Calculated properties

WC run on AlScY₂O₆, (112̄0) thin film, thickness t ≈ 8 Å finished: E_vac − E_VBM = 6.1 eV